DFT results

(101)-oriented alpha-cristobalite SiO2 with a silanol number of 4.9 OH/nm2 (all single silanols), reaction O-Ga(NMe2)2* + H2O → O-Ga(NMe2)(OH)* + HNMe2 (co-reactant's ligand exchange; following O-H* + Ga(NMe2)3 → O-Ga(NMe2)2* + HNMe2; the grafted Ga is bonded to one O and one OH of the surface), 1.63 nm² cell
functional: r2SCAN+rVV10
vibrational zero-point contribution to the energy barrier from the adsorbed state: -0.07 eV
zero-point vibrational energy (ZPVE) correction to the transition state energy with respect to the isolated reactants: 0.03 eV
change in zero-point energy upon adsorption, before any reaction: 0.11 eV
ZPE correction to the reaction energy from separated reactants to separated products: 0.05 eV